We ran DFT (r2SCAN) on Mo₃RbS₃ in #176 and found that its formation energy is -0.96 eV/atom.